Calculated properties

According to r²SCAN+SOC, rhombohedral Ga7P3As4 [No. 160] (remark: doubtful: it includes the strain energy of another functional's geometry) has a formation energy from the elements of -0.48 eV per atom.
According to PET-OMAD-S (machine-learned potential), monoclinic CaMg2S3 [No. 12] has a formation energy from the elements of -1.72 eV per atom.